Computed values

O-vacancy defect near the interface of an amorphous HfO2 film on amorphous SiO2, 0.8 Å into the a-SiO2 from interface 1 by hybrid DFT (HSE06) (remark: one site in one model; one charge is only metastable; this method missed its lab check) => (0/-1) charge transition level above the VBM of amorphous HfO2 6.57 eV
O_i point defect near the interface of a-HfO2 on a-Al2O3, distance to interface 2 = 4.4 Å, in a-HfO2, local coordination 1 Hf + 2 O at q = +2, 3 Hf at q = -2 by DFT (r2SCAN) (remark: one site in one model; the glass itself may hold the carrier; not converged with the cell's size; the same calculation in HSE06 missed its lab check) => (0/-2) charge transition level above the VBM of amorphous HfO2 0.43 eV
substitutional N on an O site near the amorphous HfO2/amorphous InGaZn4O7 interface, site with 1 Ga and 3 Zn neighbors in amorphous InGaZn4O7, 2.9 Å away from interface 2 by hybrid DFT (HSE06) (remark: one site in one model; a metastable level; the glass itself may hold the carrier; includes a wider rearrangement of the stack; not converged with the cell's size; its depth differs with its charge; this method missed its lab check) => (+1/0) charge transition level above the VBM of amorphous HfO2 2.37 eV, (+1/0) charge transition level below the CBM of amorphous HfO2 3.18 eV